NbRu3Al2 in P4/mmm, No. 123, neutral aluminum vacancy (V_Al), 24-atom supercell, referenced to the pure elements
functional: PET-OMat-S (machine-learned potential)
defect formation enthalpy ΔHf: 4.12 eV